Computed values

monoclinic SnPbSi3CGe4(0 1 0) surface in Cm, 5.8 Å film by DFT (PBE) => mean NN distance 2.297 Å, film thickness t from the outermost nuclear positions 4.557 Å, shortest interatomic distance 1.781 Å
monoclinic Y2HfSiO7(0 1 0) surface in Cm, 13.8 Å film by DFT (PBEsol) => valence band maximum below the vacuum level 5.63 eV